At the r2SCAN meta-GGA level, CaZn2 (#191) shows a ρλ along the worst axis of 10.6 ×10⁻¹⁶ Ω m².

According to r2SCAN meta-GGA, FePt2Sn4 (#166) has a ρλ along the worst axis of 44.7 ×10⁻¹⁶ Ω m².

At the r2SCAN meta-GGA level, HfRu2Zn (P4/mmm) shows a ρλ along the worst axis of 8.99 ×10⁻¹⁶ Ω m² and a spin polarisation of the current of 7 %.

At the r2SCAN meta-GGA level, HfGe (P63/mmc) shows a ρλ along the worst axis of 53.7 ×10⁻¹⁶ Ω m².

At the r2SCAN meta-GGA level, FePt3Al (C2/c) shows a ρλ along the worst axis of 18.8 ×10⁻¹⁶ Ω m² and a spin polarisation of the current of 60 %.

At the r2SCAN meta-GGA level, BaSrCa2Pd (#123) shows a ρλ along the worst axis of 28.4 ×10⁻¹⁶ Ω m² and a spin polarisation of the current of -24 %.

According to r2SCAN meta-GGA, RhZn4 (#87) has a ρλ along the worst axis of 11.2 ×10⁻¹⁶ Ω m².

At the r2SCAN meta-GGA level, La8Rh5Ag (I-4) shows a ρλ along the worst axis of 83.4 ×10⁻¹⁶ Ω m².